First-principles data

| compound | symmetry | case | theory | remark | A_iso(¹⁷⁷Hf) [MHz] | b(¹⁷⁷Hf) in A∥ = a + 2b [MHz] |
|---|---|---|---|---|---|---|
| hafnium(IV) silicate (HfSiO₄) | I4₁/amd, no. 141 | defect pair of N on the O site and a vacant O site, charge +2, spin 1/2, about Cs symmetry, nucleus: Hf with 6 O at 2.04 to 2.32 Å and 1 N at 2.20 Å, 2.2 Å from the atom with the most spin | DD-PBE0 on HSE06 geometries | the isotropic part lacks core polarization | -24.8 | -1.35 |